DFT results

## WS$_2$, W PKA, 2H, struck atom bonded to 6 S, 150-atom supercell, T = 0 K, r2SCAN+rVV10 lattice, kick direction near 3° off [10$\bar{1}$0], 65° from pointing at a bonded neighbour, straight-line path 1.4 Å from the W atom 2.8 Å in front, one run after a 35.7 eV kick
DFT-r2SCAN results
remark: not checked against measurements
stored energy of the relaxed damage: 10.08 eV

## AlN (P6$_3$mc), Al PKA, wurtzite lattice, 4 N nearest neighbours, simulation cell of 192 atoms at 0 K, initial velocity at roughly 3° to [0001] and 3° to the direction towards a bonded neighbour, along a line passing 0.1 Å from the N atom 1.9 Å in front, a single 106 eV recoil event
PBEsol on r2SCAN geometries results
remark: not checked against measurements
stored energy of the relaxed damage: 17.26 eV

## Sb$_2$Te$_3$, Sb PKA, tetradymite, 6 Te neighbours, 140 atoms, 0 K, r2SCAN+rVV10 lattice, kick direction [-1 0.13 0.87 0.07], 18° off the nearest bond, impact parameter 0.9 Å at the Te atom 2.8 Å downstream, one simulation after a 32.6 eV kick
PBEsol on r2SCAN geometries results
remark: not checked against measurements
stored energy of the relaxed damage: 2.86 eV